Within DFT (r2SCAN), IrRuPt2O8 (Immm) (remark: doubtful: the cell and its end members may not have kept one structure) is found to have a mixing energy relative to RuPtO$_{4}$ and IrPtO$_{4}$ in the Cmmm structure of -18.83 meV/atom.